First-principles data

* O6 Sc1 V2 Zr1 in R3: r²SCAN formation energy per atom -3.15 eV atom⁻¹
* S2 Te1 Zn3 in Cmc21: r2SCAN+rVV10 formation energy per atom -0.79 eV atom⁻¹
* Hf4 Mo2 N1 O1 Zr2 in I4/mmm: r²SCAN formation energy per atom -1.01 eV atom⁻¹
* Ag3 Mg1 in P63/mmc: r²SCAN formation energy per atom -0.13 eV atom⁻¹
* SiN2 in P-6m2: r²SCAN formation energy per atom 0.02 eV atom⁻¹
* hexagonal tungsten disilicide in P6222: r²SCAN formation energy per atom -0.24 eV atom⁻¹ [experiment: WSi2 (I4/mmm): formation enthalpy = -94.1 kJ/mol (298 K)]
* N3 Tb4 Y1 in R-3m: r²SCAN formation energy per atom -1.42 eV atom⁻¹
* ordered LiGa1.5Al0.5AsTe2 in Cm: r2SCAN+rVV10 formation energy per atom -0.55 eV atom⁻¹
* L12 HfPt3 in Pm-3m: r²SCAN formation energy per atom -1.15 eV atom⁻¹ [experiment: HfPt3 (P63/mmc): formation enthalpy = -1.33 eV/atom (298 K)]
* L10 PtHg: GGA-PBEsol formation energy per atom -0.03 eV atom⁻¹
* Ba2CdTe4 in Pc: r2SCAN+rVV10 formation energy per atom -1.31 eV atom⁻¹
* silicon disulfide in I-43m: r²SCAN formation energy per atom -0.72 eV atom⁻¹ [experiment: SiS2 (Ibam): formation enthalpy = -250.6 kJ/mol (298 K)]
* HgCdS2 in I-42d: r2SCAN+rVV10 formation energy per atom -0.49 eV atom⁻¹
* Ge1 P2 Se2 Zn3 in Pm: r2SCAN+rVV10 formation energy per atom -0.48 eV atom⁻¹
* Al1 C4 N14 Na1 O1 Si6 in P21: PBE0 formation energy per atom -0.83 eV atom⁻¹
* M-niobium pentoxide in I4/mmm: r²SCAN formation energy per atom -2.87 eV atom⁻¹ [experiment: Nb2O5 (phase not stated): formation enthalpy = -1900 kJ/mol (298 K)]